First-principles data

triclinic C$_{6}$H$_{20}$N$_{4}$Si [#2]
functional: r2SCAN+rVV10
average atomic basin volume of nitrogen from Bader analysis: 12.8 Å^3
average atomic basin volume of hydrogen from Bader analysis: 6.8 Å^3
average atomic basin volume of silicon from Bader analysis: 3.8 Å^3
average atomic basin volume of carbon from Bader analysis: 10.6 Å^3

Sc3SbTe2 [C2/c]
functional: r2SCAN+rVV10
shear modulus: 38.4 GPa
Young's modulus of elasticity: 97.2 GPa
Poisson's ratio (μ): 0.27
density: 5.62 g/cm³
bulk modulus (K): 69.4 GPa
Ranganathan–Ostoja-Starzewski anisotropy index: 1.5